{"compound": "monoclinic Mg-Pt-In compound Mg₄Pt₂In₃", "space_group": "C2/m", "method": "r²SCAN", "single-crystal elastic constant C46 [GPa]": -9.9}